- a 4-atom Zn cluster on α-cristobalite SiO2(101) with 2.4 OSiMe3 and 2.4 OH per nm², lowest form found, unreacted with the surface: DFT-PBEsol (remark: the same calculation in r2SCAN+rVV10 missed its lab check; an atom lies within the surface; includes the cost of raising sunken adatoms to the surface) energy gain per atom on clustering of isolated adatoms (positive if clustering is favorable) 0.35 eV
- amorphous phase of LaAlO₃, reaction La-O + CH3OH → La-OCH3 + H-O of one molecule with one La-O bond, reacting bond 2.37 Å, picked for a low product, attacked La CN(O) = 6, leaving O CN(La) = 4, angles to the bond 96°/115°/138°: r²SCAN+rVV10 (remark: a learned potential made the glass; the molecule splits at another bond first; the attacked bond doesn't fully break) theoretical supercell band gap at Γ in the product state 4.15 eV